{"compound": "rhombohedral ScK2RbBr6", "space_group": "R3, rhombohedral", "method": "rev-vdW-DF2", "ΔE_f [eV atom⁻¹]": -2.06}
{"compound": "trigonal Zn3HgSe3Te", "space_group": "P3m1, trigonal", "method": "PBEsol", "ΔE_f [eV atom⁻¹]": -0.45}
{"compound": "CsZnSbBr6", "space_group": "P312", "method": "LDA", "remark": "doubtful: it includes the strain energy of another functional's geometry", "ΔE_f [eV atom⁻¹]": -1.21}
{"compound": "orthorhombic PbCdNa2S2Se2", "space_group": "Fmm2, orthorhombic", "method": "HSE06", "ΔE_f [eV atom⁻¹]": -0.71}